Computed values

bare Pd(111) surface, C atom (in CH3; bonded to 3 H, and to Pd of the surface; one of 2 alike) of reacted GaMe3 (split into CH3Ga (on Pd) and 2 × CH3 (on Pd)), coverage 0.95 per nm² by RPBE ΔSCF on r2SCAN+rVV10 geometries (remark: its lab check passed, but had no case like this; other products may be lower) => BE(C 1s) relative to the Fermi edge with single-line experimental calibration 282.93 eV
hydroxylated hexagonal La2O3(0001), with 10.0 OH per nm², C atom (in CH4AlO; bonded to 3 H and Al) of the adsorbed product of the step O-AlMe2* + H2O → O-AlMe(OH)* + CH4 (earlier: AlMe3 monomer binds at O-H and loses Me as CH4), coverage 0.83 per nm² by HSE06 ΔSCF on r2SCAN+rVV10 geometries (remark: its lab check passed, but had no case like this; one of several forms of this termination; the surface is metastable, as it has a lower form; the product may have lower forms; a little less sure, as it converged slowly) => C 1s binding energy (referenced to the vacuum level of the adsorbate-free surface, calibrated to one measured line) 287.84 eV